Simulation summary

r²SCAN+rVV10 predicts that LiNbSO in Pmm2 has a density of states within about 0.4 eV of the Fermi level of 0.316 states/eV per atom.
PBE+D3(BJ) gives Al2PAs in R3m a mean electron effective mass of 0.33 electron masses.